Calculations on the La-Ni-Rh compound La$_8$Ni$_2$Rh (C2/m) with r²SCAN yield a plasma frequency ω$_p$ of 2.22 eV, an rms band velocity at the Fermi level of 2.63 ×10⁵ m/s, a ρ$_0$ × λ of 28.0 ×10⁻¹⁶ Ω m², a min. plasma freq. of 1.94 eV, a maximum plasma energy ħω_p of 2.44 eV and a best-axis ρλ of 24.0 ×10⁻¹⁶ Ω m².
Calculations on the Ca-La-Ga compound CaLa$_5$Ga$_6$ (Cmmm) with r²SCAN yield a plasma frequency ω$_p$ of 3.36 eV, an rms band velocity at the Fermi level of 4.74 ×10⁵ m/s, a ρ$_0$ × λ of 23.9 ×10⁻¹⁶ Ω m², a min. plasma freq. of 3.15 eV, a maximum plasma energy ħω_p of 3.48 eV and a best-axis ρλ of 21.0 ×10⁻¹⁶ Ω m².
With r²SCAN, we obtain for Ti$_2$MnNiIr$_2$Ga$_2$ (P-4m2) a plasma frequency ω$_p$ of 2.28 eV, an rms band velocity at the Fermi level of 2.81 ×10⁵ m/s, a ρ$_0$ × λ of 29.5 ×10⁻¹⁶ Ω m², a min. plasma freq. of 1.67 eV, a maximum plasma energy ħω_p of 3.16 eV and a best-axis ρλ of 16.9 ×10⁻¹⁶ Ω m².
With r²SCAN, we obtain for Zr$_2$TiNi$_3$PdAs$_4$ (Pm) a plasma frequency ω$_p$ of 1.02 eV, an rms band velocity at the Fermi level of 1.96 ×10⁵ m/s, a ρ$_0$ × λ of 103 ×10⁻¹⁶ Ω m², a min. plasma freq. of 0.86 eV, a maximum plasma energy ħω_p of 1.10 eV and a best-axis ρλ of 89.2 ×10⁻¹⁶ Ω m².